1. dissociation of adsorbed CH3CHCH2 into adsorbed CH2CHCH2 and H on CO-precovered Rh(111) (9.9 CO per nm²), 1.01 nm² cell: r2SCAN+rVV10//rev-vdW-DF2 (remark: the same calculation in rev-vdW-DF2 missed its lab check on clean surfaces' barriers; the slab's lower magnetic state isn't used) barrier height from the adsorbed reactant to the transition state 0.29 eV, reverse barrier referenced to the products adsorbed separately 0.59 eV, E_TS(covered) − E_TS(clean), both relative to the gas phase 0.72 eV
2. BBB* dissociation to B2* + B* at the (110) surface of molybdenum: r2SCAN+rVV10//rev-vdW-DF2 (remark: not checked against measurements) reaction energy relative to isolated adsorbed species, without coadsorbate interactions 0.67 eV
3. Ni(NO) adsorbed on Al/Ni-terminated NiAl(110): rev-vdW-DF2 (remark: this method missed its lab check) E_form using solid Ni and NH3, H2O and H2 gases as references 2.88 eV
4. the gas-phase dissociative ionization e⁻ + AsH(NH2) → As(NH2)⁺ + H + 2 e⁻: CCSD(T)//ωB97X-D3(BJ) (remark: not checked against measurements) minimum energy thermochemically required for the reaction at 0 K 10.37 eV